{"compound": "VLiNaF₆", "space_group": "P312", "method": "DFT (LDA)", "density of states within about 0.2 eV of the Fermi level [states/eV per atom]": 0.825, "spin polarisation near the Fermi level [%]": 100, "largest spin moment on one atom [μB]": 0.915}
{"compound": "VFe2B4", "space_group": "Immm", "method": "BEEF-vdW", "density of states within about 0.2 eV of the Fermi level [states/eV per atom]": 0.569, "spin polarisation near the Fermi level [%]": -57.04, "largest spin moment on one atom [μB]": 1.201}
{"compound": "Ag6CdAl", "space_group": "P4/mmm", "method": "DFT-r2SCAN", "density of states within about 0.2 eV of the Fermi level [states/eV per atom]": 0.293}
{"compound": "Nb₉Ti", "space_group": "P4/mmm", "method": "DFT-PBEsol", "density of states within about 0.2 eV of the Fermi level [states/eV per atom]": 1.611}
{"compound": "CaPdAlGe", "space_group": "R3m", "method": "DFT-PBEsol", "density of states within about 0.2 eV of the Fermi level [states/eV per atom]": 0.526, "mean Fermi velocity [10⁵ m/s]": 4.983}
{"compound": "Ca4SiGe3", "space_group": "Cm", "system": "on the lattice of Sr4SiGe3", "method": "r2SCAN+D3(BJ)+SOC", "density of states within about 0.2 eV of the Fermi level [states/eV per atom]": 0.376}
{"compound": "Ba2CoZnSe6", "space_group": "Fm-3m", "method": "SOGGA11", "remark": "doubtful", "density of states within about 0.2 eV of the Fermi level [states/eV per atom]": 1.146}
{"compound": "Ti₄O₅", "space_group": "I4/m", "system": "(100)-plane biaxial strain: +2%", "method": "DFT-r2SCAN", "density of states within about 0.2 eV of the Fermi level [states/eV per atom]": 0.469, "energy relative to the unstrained cell [meV/atom]": 10.55, "mean in-plane stress, positive in tension [GPa]": 8.094}
{"compound": "ordered Nb₃In₀.₅Ga₀.₅", "space_group": "Pm3̄", "system": "uniaxially strained by +2.4% along [111]", "method": "v2-sregTM", "remark": "doubtful: the cells may differ in a second way, such as a distortion that only some of them made, so their differences needn't come from the stated change", "density of states within about 0.2 eV of the Fermi level [states/eV per atom]": 1.341}
{"compound": "InCu₆Ba₂", "space_group": "P3̄m1", "method": "HISS", "density of states within about 0.2 eV of the Fermi level [states/eV per atom]": 0.373}
{"compound": "Zn₂HgSeTe₂", "space_group": "C222", "method": "BLYP", "density of states within about 0.2 eV of the Fermi level [states/eV per atom]": 0.024}
{"compound": "infinite-layer CuSrO₂", "space_group": "P4/mmm", "system": "under 2 GPa", "method": "DFT-HSE06", "density of states within about 0.2 eV of the Fermi level [states/eV per atom]": 0.139}
{"compound": "AgPt₆Sc", "space_group": "P4/mmm", "method": "DFT-HSE06", "density of states within about 0.2 eV of the Fermi level [states/eV per atom]": 0.749, "shear modulus (Hill average) [GPa]": 72.19, "Young's modulus (Hill average) [GPa]": 194.9, "elastic constant C11 [GPa]": 284.4, "elastic constant C12 [GPa]": 187.7, "elastic constant C13 [GPa]": 178.2}
{"compound": "Al₄Cu₂Ag", "space_group": "Cmmm", "method": "DFT-HSE06", "density of states within about 0.2 eV of the Fermi level [states/eV per atom]": 0.236}
{"compound": "CuNb₆AsP", "space_group": "P6̄", "system": "(0001)-plane biaxial strain: +2.4%", "method": "OFR2", "density of states within about 0.2 eV of the Fermi level [states/eV per atom]": 0.871}
{"compound": "Mg2ScWO6", "space_group": "C2/m", "method": "AM05", "remark": "doubtful: a missing or small moment may come from starting with too little spin, or none", "density of states within about 0.2 eV of the Fermi level [states/eV per atom]": 0.426}
{"compound": "Ti₄PbZnN₂", "space_group": "P6̄m2", "system": "(0001)-plane biaxial strain: +1.6%", "method": "DFT (LDA)", "density of states within about 0.2 eV of the Fermi level [states/eV per atom]": 0.580, "energy relative to the unstrained cell [meV/atom]": 6.070, "mean in-plane stress, positive in tension [GPa]": 4.620}
{"compound": "Rh₂CrTe₄", "space_group": "C2/m", "system": "(100)-plane biaxial strain: -3%", "method": "DFT-r2SCAN", "density of states within about 0.2 eV of the Fermi level [states/eV per atom]": 0.483, "spin polarisation near the Fermi level [%]": -20.07, "largest spin moment on one atom [μB]": 3.249}
{"compound": "WPtS₄", "space_group": "R3̄m", "method": "r2SCAN+rVV10", "density of states within about 0.2 eV of the Fermi level [states/eV per atom]": 0.191}
{"compound": "ordered HgSe₀.₂₅S₀.₇₅", "space_group": "Cmmm", "system": "lattice parameters set to Pb₄SeS₃ values", "method": "DFT-r2SCAN", "density of states within about 0.2 eV of the Fermi level [states/eV per atom]": 0.623}
{"compound": "FeCo2Sn", "space_group": "P4/mmm", "system": "+1.6% biaxial strain in the (001) plane", "method": "DFT (LDA)", "density of states within about 0.2 eV of the Fermi level [states/eV per atom]": 1.064, "mean Fermi velocity [10⁵ m/s]": 2.146, "spin polarisation near the Fermi level [%]": -62.61, "largest spin moment on one atom [μB]": 2.712}
{"compound": "Ru₂DySi₂", "space_group": "I4/mmm", "method": "PBEsol+SOC", "density of states within about 0.2 eV of the Fermi level [states/eV per atom]": 1.653, "largest spin moment on one atom [μB]": 4.590, "largest orbital moment on one atom, in size [μB]": 2.631, "measured": "ordered moment 9.33 μB (for Dy)"}
{"compound": "CuPt₃Ge₆", "space_group": "R3̄m", "system": "uniaxial [0001] strain of +3%, laterally clamped", "method": "mBEEF", "density of states within about 0.2 eV of the Fermi level [states/eV per atom]": 0.351}
{"compound": "Sn₃IrCe", "space_group": "I4mm", "method": "PBEsol+SOC", "density of states within about 0.2 eV of the Fermi level [states/eV per atom]": 1.993, "largest spin moment on one atom [μB]": 0.772, "largest orbital moment on one atom, in size [μB]": 0.965}
{"compound": "W₂ZrTaC₄", "space_group": "P2/m", "method": "optB88-vdW", "density of states within about 0.2 eV of the Fermi level [states/eV per atom]": 0.342}
{"compound": "Ni₇Fe₃", "space_group": "C2/m", "method": "DFT-r2SCAN", "density of states within about 0.2 eV of the Fermi level [states/eV per atom]": 0.643, "spin polarisation near the Fermi level [%]": -56.00, "largest spin moment on one atom [μB]": 3.188}
{"compound": "Ta2ZnC", "space_group": "R-3m", "method": "DFT-PBEsol", "density of states within about 0.2 eV of the Fermi level [states/eV per atom]": 0.321, "mean Fermi velocity [10⁵ m/s]": 3.601, "shear modulus (Hill average) [GPa]": 100.1, "Young's modulus (Hill average) [GPa]": 256.7, "elastic constant C11 [GPa]": 368.5, "elastic constant C12 [GPa]": 137.6}
{"compound": "Nb₃TeS₅", "space_group": "P31m", "method": "HSE06+D3(BJ)", "density of states within about 0.2 eV of the Fermi level [states/eV per atom]": 0.430}
{"compound": "Ir₂O₂BrCl₃", "space_group": "C2", "method": "BEEF-vdW", "density of states within about 0.2 eV of the Fermi level [states/eV per atom]": 0.641}
{"compound": "A15 Cr₃Ge", "system": "uniaxial [111] strain of +1%, laterally clamped", "method": "mBEEF", "density of states within about 0.2 eV of the Fermi level [states/eV per atom]": 0.711, "energy relative to the unstrained cell [meV/atom]": 1.335, "uniaxial stress, positive in tension [GPa]": 4.103}
{"compound": "CdAsP", "space_group": "C2", "method": "DFT-HSE06", "density of states within about 0.2 eV of the Fermi level [states/eV per atom]": 0.243}
{"compound": "AgI₄", "space_group": "C2/m", "method": "PBEsol+D3", "remark": "doubtful: the average over energy may be far from the value at the Fermi level itself, and can even change the other way", "density of states within about 0.2 eV of the Fermi level [states/eV per atom]": 0.586}